Computed values

With HSE06 (relaxed in HSE06), we obtain for an O vacancy in amorphous InGaZnO4 of low density (5.53 g/cm³) (remark: a learned potential made the glass; not checked against measurements) a standard deviation over sites of the lowest single-hop barrier (charge +2, the vacancy moves) of 0.36 eV.